Calculated properties

* N_O in amorphous Ga-Zn oxide (Ga:Zn = 1:1), at an O site originally bonded to Ga at 1.83 Å, Ga at 1.88 Å, Zn at 1.99 Å: HISS (remark: a learned potential made the glass; not checked against measurements, and a related check on crystals missed; a single hole may be bound too weakly; one site in one model) (+/0) thermodynamic transition level below the conduction band edge 2.07 eV, (0/-) thermodynamic transition level below the conduction band edge 1.39 eV, (+/0) thermodynamic transition level above the valence band edge 1.84 eV, (0/-) thermodynamic transition level above the valence band edge 2.52 eV
* one Cu atom adsorbed on two Nb monolayers grown pseudomorphically on W(110): transition-state theory on RPBE with r2SCAN+rVV10's prefactor (remark: not checked against measurements; the added element's arrangement is assumed) hop frequency per pathway in the easiest direction at 25 °C 1.6e+08 s⁻¹, hop frequency per pathway in the easiest direction at 100 °C 9.6e+08 s⁻¹, hop frequency per pathway in the easiest direction at 250 °C 7.4e+09 s⁻¹, hop frequency per pathway in the easiest direction at 400 °C 2.3e+10 s⁻¹